Compound	Case	Method	Remark	Energy of reactive adsorption from the gas phase, negative for exothermic adsorption [eV]
SiHCl<sub>3</sub> adsorbed on silicon (100)-(2×1) with one OH and one H on every dimer, the OH groups lined up on the same side of the row	coverage 0.85 per nm², reacted: split into SiOH2Cl2 (with OH from the surface, unbound) and Cl (on Si), 1 Si-Cl bond opened	RPBE-D3//r²SCAN+rVV10	not checked against measurements; other products may be lower	-0.82
tBuOH adsorbed on bare monoclinic HfO2(-111)	coverage 0.76 per nm², reacted: split into C4H9O (on Hf) and H (on O), 1 O-H bond opened	HSE06-D3//r²SCAN+rVV10	other products may be lower	-1.98